| compound | space group | case | theory | remark | result |
|---|---|---|---|---|---|
| Cs2NiPo2 | No. 71 | (100)-oriented surface, 7.9 Å film | r2SCAN+rVV10 | doubtful | work function Φ 2.0 eV |
| MgZn7S5Se3 | No. 156 | P_{S} defect (site 5 of 5), 1 in 15 | DFT-PBEsol | doubtful | total magnetic moment per cell 0.452 μB; largest single-site spin moment (m_max) 0.080 μB |
| Ba3SrSnS5 | No. 8 | - | DFT (LDA) | - | mean atomic volume 29 Å^3/atom |
| K2CN2 | C2/m | Ba substituting for K, 1 in 14 | DFT-r2SCAN | - | calculated maximum gap around the Fermi energy 3.573 eV; calculated highest occupied to lowest unoccupied eigenvalue gap 0.000 eV |